formula & case & method & remark & free energy of activation from the separated reactants to the first transition state at 25 °C (Si–F bond formation with 2 hydrogen transfers) [kJ mol⁻¹] \\
\hline
the aqueous cleavage of the Si-H bond of Si-H on the dimer of a nine-atom cage cut from Si(100) and capped with H (a cluster model of silicon) by HF2⁻ with NH4⁺ & 3 further explicit waters, etchant at 1 mol/L, its parts already together, associative path & ωB97M-V/C-PCM//B3LYP-D4 & this method missed its lab check; the vibrations don't confirm a saddle & 94.0 \\